HLE17 gives a (001)-oriented tetragonal Cl₄KTl surface (I4₁/a) (11.3 Å film) an electron affinity of 6.36 eV.
HISS predicts that a (110)-oriented monoclinic Hg₂InSe surface (C2/m) (7.8 Å film) has an electron affinity of 3.82 eV.
GGA-PBEsol gives a neutral S_Mo center in a sheet of ordered W₀.₅Mo₀.₅S₂ (24-atom cell) an electron affinity of 4.97 eV.
HSE gives the (100) facet of rhodium sesquioxide(II) (10.8 Å film) an electron affinity of 3.38 eV.